First-principles data

Q: What does r2SCAN give for Te on Re's site at the I2 stacking fault on (0001) in Re (P63/mmc) (remark: this method missed its lab check; the reference site may not be converged)?
A: The Δγ per 1% of sites (dilute random solution estimate) is 12.2 mJ/m².